According to r2SCAN, the (011) surface of Li2MgO2 (space group Ibca) has a surface energy γ of 1.22 J m-2.
At the HSE06 level, ZnBe6O7 (space group R3) shows a calculated bandgap energy of 7.37 eV.
According to r2SCAN, the (110) surface of Ra9Sn4O17 (space group I-4) (another cut) (remark: may be polar) has a surface energy γ of 0.76 J m-2.
At the r2SCAN level, the (0001) surface of Zr13Nb6C18O2 (space group R-3m) shows a surface energy γ of 1.15 J m-2.
At the HSE06+D3 level, Mo2O4(AsO4)F (space group P-421m) shows a calculated smallest valence-to-conduction band separation at the same k-point of 4.48 eV, a calculated SOC-corrected band gap of 4.12 eV, a D_calc of 4.88 g cm⁻³ and an energy relative to competing phases of 61 meV per atom.
At the r2SCAN level, CsCl-type RhIn(221) surface (space group Pm-3m) shows a WF of 4.43 eV.
At the PBE0 level, Ca16Hf15PoO48 (space group P-1) shows a formation energy per atom of -3.37 eV per atom.
According to r2SCAN, Li17In21O40 (space group P1) has a formation energy per atom of -1.91 eV per atom.
According to r2SCAN, BaCa4O5 (space group R-3m) has a magnetic moment per atom of 0.00 μB/atom.
At the r2SCAN level, CaTh4(AsO4)6 (space group P1) shows a modulus of rigidity (G) of 35 GPa and a Young modulus of 88 GPa.
According to HSE06, Cu3PS4 (space group P-43m) has a calculated smallest valence-to-conduction band separation at the same k-point of 1.32 eV.
According to r²SCANh, Ag47BiS24 (space group Amm2) has a magnetic moment per atom of 0.00 μB/atom.
At the r2SCAN level, Li2GdSiO3N(001) surface (space group Cm) shows a surface energy γ of 1.24 J m-2.
At the a search for hops corrected in HSE06 (with a learned potential, which alone relaxed some or all structures) level, cadmium metatitanate (space group R3c) (ion: O, by: vacancy, directions: 3) (remark: here with no correction for the supercell's size) shows a HSE06 hybrid-functional 3D percolation barrier for oxygen vacancy hopping of 0.35 eV.
At the r2SCAN level, Mg2AsBr (space group I-42d) shows a compression modulus of 34 GPa.
At the r2SCAN level, EuMg2Au4 (space group I4/mmm) shows a magnetic moment per atom of 1.01 μB/atom.
According to r2SCAN, the (010) surface of Ta3GaGe5 (space group C2) has a surface energy γ of 1.81 J m-2.
At the r2SCAN level, ScTi3C3N (space group P4/nmm) shows a compression modulus of 246 GPa.
At the r²SCAN+U level, MgFe5O9 (space group P-1) (remark: the magnetic order is undecided) shows a largest atom-resolved magnetic moment of 3.89 μB and an energy of the lowest non-ferromagnetic order relative to the ferromagnetic state of -183 meV per magnetic atom.
At the r²SCAN+rVV10 level, ScZrRh2SbTe (space group P-4m2) shows a cell volume per atom of 20.5 A^3/atom.
At the derived from the study of a defect (r²SCAN, against HSE06's band edges), and from the study of self-trapping (r²SCAN, with the carrier's self-interaction removed) level, RbGa3O5 (space group P212121) shows an energy cost of replacing a hole with a proton of -1.55 eV.
At the r²SCAN+rVV10 level, RbLiBa2Hg2Se2S2F2 (space group C2/m) shows a formation energy per atom of -1.94 eV per atom.
At the r²SCAN+rVV10 level, Sc5Se6S2(20-1) surface (space group P21) shows a WF of 5.81 eV.
At the r2SCAN level, Lu2TeSIBr(001) surface (space group P21/m) shows a surface energy γ of 0.01 J m-2.